Simulation summary

We ran rev-vdW-DF2 on the reaction RuO(tmm)* → RuO* + tmm* on Ru(10-15) (tmm: trimethylenemethane) (remark: this method puts whole depositions too far uphill) and found that its energy of reaction with all species adsorbed separately is -0.06 eV.
When the I-transfer step from adsorbed ZnI2 to the Mo(110) surface, ZnI2* → ZnI* + I* is calculated with RPBE//rev-vdW-DF2 (remark: this method puts whole depositions too far uphill; a bond is so stretched that an adsorbate may be little more than its pieces), the energy of reaction with all species adsorbed separately is -0.46 eV.